Sn2ScTaO6 (No. 225), at p = 20 GPa; LAK; theoretical direct gap E_g,dir: 2.416 eV